Calculated properties

Formula & Symmetry & System & Theory & Work function φ [eV] \\
\hline
Y$_{2}$NiZn & Fm$\bar{3}$m, No. 225 & (111)-oriented surface, no spin & DFT (r2SCAN) & 3.11 \\